At the rev-vdW-DF2 level, adsorbed SiF on the (111) surface of platinum (A = 1.29 nm²) (remark: the surface itself rearranges; at best metastable in rev-vdW-DF2; may be far too high, as forms that rebuild the surface were set aside) shows an integral formation energy per adsorbate at 9.3 nm⁻² coverage, vs. HF(g), SiH4(g) and H2(g) of -2.81 eV and an integral formation energy per adsorbate at 10.1 nm⁻² coverage, vs. HF(g), SiH4(g) and H2(g) of -2.67 eV.
According to HSE06 on r2SCAN geometries, an O atom (bonded to 2 In and 1 Zn at 1.89 to 2.11 Å) in a-InGaZnO4 at a low density of 4.75 g/cm³ (quenched sample no. 8, free of defects) (remark: such values missed their lab check; a learned potential made the glass) has a C_Q(¹⁷O) of 4.74 MHz.
According to transition-state theory on HSE06-D3(BJ)//r2SCAN+rVV10 with a CCSD(T) cluster correction, the reaction Si-H* + MoCl5 → Si-Cl* + MoHCl4 (ligand's swap with surface hydrogen) on Si(100)-2×1 with both atoms of every dimer capped by a single H (surface supercell of 1.18 nm²) (remark: not checked against measurements) has a log10 k (s⁻¹) for barrier crossing from the adsorbed state, 300 °C of 5.3 and a log10 k (s⁻¹) for barrier crossing from the adsorbed state, 400 °C of 6.3.
At the r2SCAN meta-GGA level, an In atom (neighbours O at 2.02, 2.08, 2.16 and 2.18 Å; H at 1.85 Å; nearest metal In at 3.17 Å; 1.85 Å from the defect) at an O vacancy holding one H (charge -1; as H on metal; the missing O was bonded to 3 In; nearest metals In at 1.5 Å, In at 2.1 Å, In at 2.4 Å, Zn at 2.4 Å and In at 3.6 Å) in amorphous In-Zn-O with In:Zn = 2:1 (remark: not checked against measurements; a learned potential made the glass; it may ionize in a larger cell; metals trap two of the electrons, and in HSE06 such forms are almost never as stable as charge +1; includes a lasting rearrangement of the glass; without the cell's charged background, about 0.2 eV higher per unit of positive charge; with the core hole its sign may differ) shows an initial-state In 1s core-level binding energy shift relative to the In average in the defect-free film of 0.01 eV and a defect-induced initial-state shift in the In 1s binding energy of the same atom of 0.15 eV.
At the r2SCAN meta-GGA level, the Σ3 [1-10] asymmetric tilt grain boundary with boundary planes (11 11 -4) and (1 1 16) in bcc Mo (remark: not checked against measurements) shows a Griffith work of fracture to the crystal's plain, relaxed surfaces of 5.21 J/m^2 and a bulk cleavage energy on the grain boundary planes of 6.72 J/m^2.
At the optB88-vdW//rev-vdW-DF2 level, CH3OH(a) → CH2OH(a) + H(a) on RhAl(110)-Al/Rh (remark: the same calculation in rev-vdW-DF2 missed its lab check) shows an ETS − EIS, with the adsorbed reactant as initial state of 1.02 eV and a saddle-point energy with respect to the gaseous reactant of 0.27 eV.
At the r2SCAN meta-GGA level, vacancy-compensated Cd-doped Pca2₁ ZrO2, Cd on 3.12% of cation sites and vacancies on 1.56% of O sites (zero external stress, single Zr31CdO63 SQS cell, concerted ferroelectric switching via tetragonal geometry) (remark: not checked against measurements) shows a polarisation switching barrier of 31.4 meV per formula unit, a ΔE between final and initial polarization states, E_final − E_initial, with dopants kept on their original sites of 9.3 meV per formula unit and a Psp (half the switching charge along c) of 47.4 μC/cm2.
At the DFT (PBEsol) level, Al(111) under 1.5% of biaxial tension shows a vacuum work function of 4.0 eV.
According to HISS, an As dangling bond (backed by one Al, one Ga and one In) with added H near the interface of Al2O3 on As-terminated In0.5Ga0.5As(001) (1.1 Å into the In0.5Ga0.5As from interface 1, the upper As-terminated (001) face of In0.5Ga0.5As against Al2O3) (remark: one site in one model; a lower structure may be missing; not checked against measurements) has a dissociation energy for release of a free H atom, defect charge q = 0 in both initial and final states of 2.87 eV, an E_bind(H) (relative to the isolated atom, εF at the VBM of In0.5Ga0.5As, positive if exothermic) of 2.20 eV, a binding energy with respect to free atomic hydrogen for a mid-gap Fermi level in In0.5Ga0.5As (positive means favourable) of 2.61 eV and an energy gain on capture of a neutral H atom from vacuum (Fermi level at the In0.5Ga0.5As conduction-band minimum, positive if exothermic) of 2.80 eV.
At the harmonic transition-state theory on optB88-vdW//rev-vdW-DF2 level, scission of surface-bound CCHCHCCCO into surface-bound CCHCHCC and CO on Ir(211) (remark: the same calculation in rev-vdW-DF2 missed its lab check on barriers) shows a log10 of the forward rate constant in s⁻¹ at 200 °C of 12.6, a log10 of the forward rate constant in s⁻¹ at 300 °C of 12.8, a log10 of the forward rate constant in s⁻¹ at 400 °C of 13.0 and a common logarithm of the rate constant of the back reaction in s⁻¹ per site, at 300 °C and unit coverages of -0.8.
According to ωB97M-V//ωB97X-D3(BJ), the gas-phase dissociation TiF2(NMe2)⁺ → TiF2⁺ + NMe2 (remark: not checked against measurements; unsure, as CCSD(T) disagrees) has an energy change on dissociation at 0 K of 3.84 eV.
According to TASK, hexagonal PdBi (space group P6_3/mmc, #194) (remark: not checked against measurements) has a product of bulk resistivity and electron mean free path for current along a, with constant mean free path of 9.84 ×10⁻¹⁶ Ω m², a ρ₀λ product along c (constant mean free path approximation) of 12.0 ×10⁻¹⁶ Ω m² and a ρλ averaged over directions at constant λ of 10.5 ×10⁻¹⁶ Ω m².
At the r2SCAN+rVV10 level, one CO molecule in a-Si:H with C_H = 10 at.% (simulation cell: H12Si108) (most stable site in a single supercell, center 2.88 Å from the nearest unperturbed host atom, shortest guest–host distance d(C–Si) = 2.62 Å) (remark: not checked against measurements; a learned potential made the glass; for the intact gas, which may also react with the glass) shows an insertion energy (from the gas phase, negative when bound) of 0.22 eV and a change in zero-point energy on dissolution of 0.04 eV.
At the r2SCAN on r2SCAN+rVV10 geometries level, a surface Al atom (bonded to F and 3 O; 1.6 Å below the adsorbate-free surface's top heavy atom) beside intact adsorbed HCl on a-Al2O3 (7.2 F/nm²) (surface concentration Γ = 0.90 nm⁻²) (remark: one small patch, and a learned potential made the glass; the surface is metastable, as it has a lower form; a bond of the surface opens) shows a Bader effective charge of aluminum in the ground state of 2.49 e and a final-state partial charge on Al from Bader analysis, including the charge of the core hole of 2.96 e.
At the CCSD(T)//ωB97X-D3(BJ) level, e + SbO2Cl → O + SbOCl+ + 2e (dissociative ionization, gas phase) (remark: not checked against measurements) shows a 0 K thermochemical threshold energy of 12.40 eV.
According to ωB97M-V//ωB97X-D3(BJ), formation of the H⁺ fragment ion from gaseous NH2⁺ by neutral loss of NH (remark: not checked against measurements) has an energy change on dissociation at 0 K of 6.30 eV.